Computed values

SrCaZrPbO6 [R3], -0.8% uniaxial strain along [1-100]; G0W0+BSE; binding energy E_bind of the lowest momentum-direct exciton 0.513 eV; excitation energy of the lowest-lying bright excitonic state 3.277 eV; RI at 589 nm (incl. excitons) 2.299
ordered Sr1.5Ca0.5Pt3Cu [R3m, #160]; GGA-PBEsol; cell volume per atom 18.6 Å3/atom
Ir3Os [Cmmm, #65]; r²SCAN; electron-phonon resistivity at 300 K 7.2 μΩ cm
ordered Cd0.25Hg0.25Zn0.5Se [P-42m, #111]; r²SCAN; cell volume per atom 25.8 Å3/atom
Ti2SiC [P4/mmm, #123], -1% [100] uniaxial strain; SevenNet-l3i5 (machine-learned potential); lowest zone-center optical phonon frequency (negative if imaginary) -201.2 1/cm
Ag2SbAlS4 [I-4, #82]; HSE; lowest zone-center optical phonon frequency (negative if imaginary) 18.55 1/cm
Cu2FeSr3O6 [C2/m, #12]; GGA-PBEsol; longitudinal sound velocity vl (polycrystalline) 5.899 km/s; shear sound speed (polycrystalline) 3.257 km/s; Debye temperature ΘD from the average sound velocity 459.5 K
TaW3 [Pm-3n, #223]; r²SCAN (remark: doubtful); DOS within ~0.2 eV of EF 0.673 states/eV per atom